DFT results

According to r2SCAN+rVV10, orthorhombic Re<sub>2</sub>O<sub>5</sub>(SO<sub>4</sub>)<sub>2</sub> (No. 32) has a bulk elastic modulus of 23 GPa. According to DFT-HSE06, Ba2PaO3N (Immm) has a calculated E<sub>gap</sub> of 2.94 eV. According to DFT-r2SCAN, tetragonal SrAlSn<sub>3</sub> (No. 107) has an unscreened plasma frequency of 5.98 eV, a root mean square (RMS) electron velocity on the Fermi surface of 11.0 ×10⁵ m/s, a ρ<sub>0λ</sub> product of 16.1 ×10⁻¹⁶ Ω m², a minimum plasma frequency of 1.70 eV, a ħω_p (max) of 7.23 eV and a figure of merit ρλ along the optimal transport axis of 11.2 ×10⁻¹⁶ Ω m². At the r2SCAN+rVV10 level, KPuH2Br8 (P-1) shows a magnitude of C<sub>Q</sub>(H) of 0.113 MHz and a max. NQR freq. (H) of 0.085 MHz.